Q: What does r²SCAN+rVV10 give for the etch step (*O)3Si(OCH3) + HCl(g) → (*O)2SiCl(OCH3) + *OH (HCl breaking the Si-O back bond) on α-cristobalite SiO2(101) with 4.9 single silanols per nm² (1.63 nm² cell) (remark: charges from the smooth valence density)?
A: The Bader charge of the reacting O atom at the transition state is -1.52 e, the Bader charge of the reacting Si atom at the transition state is 3.16 e, the Bader charge of the reacting Cl atom at the transition state is -0.74 e and the Bader charge of the reacting H atom at the transition state is 0.67 e.